Calculations on the (0001) surface of Fe in R-3m (7.7 Å film) with DFT (LDA) yield a magnetization M of 0.30 Bohr magnetons per atom.
With DFT (r2SCAN), we obtain for a (101̄0)-oriented rhombohedral Mg₄Au₃In surface in No. 166 (4.1 Å thin film) an electronic density of states near the Fermi level (within about 0.2 eV) of 0.463 states/eV per atom.
Calculations on a (010)-oriented orthorhombic La₅CoAu₂ surface in No. 55 (6.2 Å thin film) with r²SCAN+rVV10 yield an electron work function of 3.09 eV.
With optPBE-vdW, we obtain for Br(S) in monoclinic Ag₂HgGeSTe₃ in No. 8 (1 out of 4) (remark: doubtful: it includes the strain energy of another functional's geometry) a substitution energy of -0.13 eV.